Simulation summary

With r2SCAN meta-GGA, we obtain for an N vacancy with added H near the interface of Si3N4 on Si(001) (0.1 Å into the Si from interface 1) (remark: one site in one model; includes a wider rearrangement of the stack; not checked against measurements) a binding energy (positive if bound) relative to interstitial H 4.3 Å into the amorphous Si3N4 (Fermi level at the VBM of Si) of 0.78 eV, a binding energy (positive if bound) relative to interstitial H 4.3 Å into the amorphous Si3N4 (Fermi level at mid-gap of Si) of 1.26 eV and a binding energy (positive if bound) relative to interstitial H 4.3 Å into the amorphous Si3N4 (Fermi level at the CBM of Si) of 1.43 eV.